1. gas-phase reaction WF3 → WF2 + F: RPBE//PBE0-D3(BJ) (remark: spin-orbit coupling is treated only roughly; a ground state's spin is unsure) 298 K enthalpy of reaction 539.4 kJ mol⁻¹
2. gas-phase dissociative ionization e⁻ + SnMe3(GeH3) → SnMe2(GeH3)⁺ + CH3 + 2 e⁻: ωB97M-V//ωB97X-D3(BJ) (remark: not checked against measurements) thermochemical threshold at 0 K 9.32 eV
3. gas-phase reaction Hf(N(CH3)2)4 + cyclo[CH2SiH2CH2SiH2] → Hf(CH2SiH2CH2SiH2N(CH3)2)(N(CH3)2)3, second reactant: a molecular model of a carbosilane ring of two Si; surface modeled: a low-k organosilicate: ωB97M-V//ωB97X-D3(BJ) (remark: not checked against measurements; another of the model's groups binds in the highest saddle, which may lie too low) activation enthalpy ΔH‡ at 298 K for the singlet pathway from isolated reactants 18.4 kJ mol⁻¹
4. Ru single atom + V_S(top) in free-standing 1H-TaS2 monolayer: RPBE on rev-vdW-DF2 geometries (remark: not checked against measurements) barrier to cross the sheet from its most stable binding site 2.06 eV
5. gas-phase dissociative electron attachment e⁻ + Ni(EtCp)F → NiF⁻ + EtCp: PBE0-D3(BJ)//ωB97X-D3(BJ) (remark: not checked against measurements; a ground state's spin is unsure) thermochemical threshold at 0 K 2.13 eV
6. electron-impact polar dissociation of MnO gas to O⁻ + Mn⁺: PBE0-D3(BJ)//ωB97X-D3(BJ) (remark: not checked against measurements) thermochemical threshold at 0 K 9.73 eV
7. CH3CH(CH2)OH* dissociation to CH3C(CH2)OH* + H* at the (111) surface of iridium: r²SCAN+rVV10//rev-vdW-DF2 (remark: not checked against measurements) reaction energy with each species adsorbed separately -0.36 eV
8. loss of NH2 from gas-phase MoCl3(NH2)⁺ to form MoCl3⁺: ωB97M-V//ωB97X-D3(BJ) (remark: not checked against measurements) dissociation energy at 0 K 3.97 eV
9. neutral Ni atom interacting with a neutral Sr atom in vacuum, lowest electronic state found, relative to the separated-atom limit: scalar-relativistic ωB97M-V (remark: not checked against measurements) V(r = 0.6 Å) 959.9 eV, V(r = 0.7 Å) 540.0 eV, V(r = 0.8 Å) 301.3 eV, V(r = 0.9 Å) 174.9 eV, V(r = 1 Å) 105.1 eV, V(r = 1.1 Å) 64.45 eV
10. rearranged m-HfO2(001) slab with HF adsorbed on the bare surface at an areal density of 8.5 nm⁻², A = 1.05 nm² per surface cell: HSE06//r²SCAN+rVV10 (remark: a rebuilt layer, which a real surface needn't reach) vacuum level offset between the modified and unmodified surfaces (modified minus unmodified), referenced to the bulk-like region of the slab -0.45 eV
11. neutral Fe atom interacting with a neutral Ge atom in vacuum, minimum-energy electronic state among those found: scalar-relativistic r²SCAN energy of the highest occupied orbital at an internuclear distance of 1.2 Å -4.06 eV, energy of the highest occupied orbital at an internuclear distance of 1.3 Å -4.24 eV, energy of the highest occupied orbital at an internuclear distance of 1.4 Å -4.33 eV, energy of the highest occupied orbital at an internuclear distance of 1.5 Å -4.07 eV, energy of the highest occupied orbital at an internuclear distance of 1.6 Å -3.97 eV, energy of the highest occupied orbital at an internuclear distance of 1.8 Å -4.48 eV
12. SiOCH, modeled as methylated amorphous SiO2 with 2.8 Si-CH3 and 1.4 OH per nm², reaction O-[C10H23Si]* + Ru(EtCp)2 → O-Ru(EtCp)* + [C10H23Si]EtCp (Ru(EtCp)2 = bis(ethylcyclopentadienyl)ruthenium) at a full inhibitor layer of (dimethylamino)dimethyl(octyl)silane (bound by SiMe2(nOct)(NMe2) + H* → SiC10H23* + C2H7N; 0.7 per nm²), slab cell with a surface area of 1.45 nm²: HSE06-D3(BJ)//r²SCAN+rVV10 (remark: not checked against measurements; one patch of a glass that a learned potential made; the slab may have a lower form) ΔE_rxn (separated reactants → adsorbed products) 3.14 eV, reaction energy between isolated reactants and isolated products 3.93 eV